DFT results

Q: What does DFT-HSE06 give for the (0 1 0) face of Cd3S2Se (space group Fdd2) (6.3 Å film)?
A: The computed band gap is 2.61 eV.

Task: estimate the DFT-PBEsol result for Ca replacing Y in cubic Laves phase YCo2 (1 in 8).
Answer: density of states within about 0.4 eV of the Fermi level 1.239 states/eV per atom, spin polarisation near the Fermi level -48.24 %, net spin moment of the cell 14.54 μB and largest spin moment on one atom 1.104 μB

Q: What does r2SCAN+D3(BJ) give for the (0 0 1) face of calcium molybdenum nitride Ca2MoN3 (space group P-1) (11.8 Å film)?
A: The electron affinity is 2.78 eV.

Task: estimate the DFT-HSE06 result for the (1 0 0) face of indium gallium nitride InGaN2 (space group Pmc2_1) (8.3 Å film).
Answer: mean distance to the nearest neighbour 1.962 Å, distance between the film's outermost nuclei 6.741 Å and shortest distance between two atoms 1.836 Å

Task: estimate the DFT-PBEsol result for P replacing O (3-fold site) in cotunnite HfO2 (space group Pnma) (1 in 16) (remark: doubtful).
Answer: computed widest gap near the Fermi level 0.994 eV
As measured, undoped HfO2 (amorphous) has a band gap of 5.7 eV (electron energy loss spectroscopy).

Q: What does DFT-HSE06 give for the (11-20) face of Ga2Al2BAs5 (space group R3m) (5.8 Å film)?
A: The surface energy is 0.63 J/m2.

Q: What does DFT (LDA) give for the iridium rhodium copper silicide IrRhCuSi (space group F-43m)?
A: The density of states within about 0.4 eV of the Fermi level is 0.427 states/eV per atom.

Task: estimate the rev-vdW-DF2 result for Mo replacing vanadium in Zr2VCN2 (space group P3m1) (1 in 4) (remark: doubtful: it includes the strain energy of another functional's geometry).
Answer: substitution energy 0.99 eV